Simulation summary

amorphous indium gallium oxide with an atomic In:Ga ratio of 1:1, O atom (bonded to 2 In and 1 Ga; 3.51 Å from the defect) at interstitial H (charge +1; as a hydroxyl; nearest metals In at 2.7 Å, In at 2.7 Å, Ga at 2.8 Å, In at 2.8 Å and In at 2.9 Å)
functional: DFT-r2SCAN
remark: not checked against measurements; a learned potential made the glass; includes a lasting rearrangement of the glass; without the cell's charged background, about 0.2 eV higher per unit of positive charge; with the core hole its sign may differ
initial-state ΔBE(O 1s) vs. the O mean in the defect-free film: 0.12 eV
O 1s binding energy shift without final-state effects, relative to the same atom in the absence of the defect: 0.28 eV

amorphous Ga2O3, Ga atom (bonded to 4 O; 3.35 Å from the defect) at an O vacancy holding two H (charge +2; as one H on metal and a hydroxyl; the missing O was bonded to 4 Ga; nearest metals Ga at 1.8 Å, Ga at 2.1 Å, Ga at 2.2 Å, Ga at 2.4 Å and Ga at 3.3 Å)
functional: HSE06 on r2SCAN geometries
remark: such values missed their lab check; a learned potential made the glass
⁷¹Ga quadrupolar coupling constant C_Q: 22.6 MHz

amorphous HfO2 surface bearing 6.7 OH per square nanometre, etch step HF(g) → F (on 1 Hf) + H (on 1 O) (HF splitting its H-F bond, starting over Hf and O), simulation cell with a 1.19 nm² cross-section parallel to the surface
functional: RPBE//r2SCAN+rVV10
remark: not checked against measurements; one patch of a glass that a learned potential made; other bonds change too
ΔE of the same dissociation (separated reactants → most stable product found, not necessarily bonded as written): -0.55 eV

unimolecular decomposition of RuCl2Br(g) to RuCl2(g) and Br(g)
functional: ωB97M-V//ωB97X-D3(BJ)
remark: not checked against measurements
bond strength (BDE, 0 K): 1.74 eV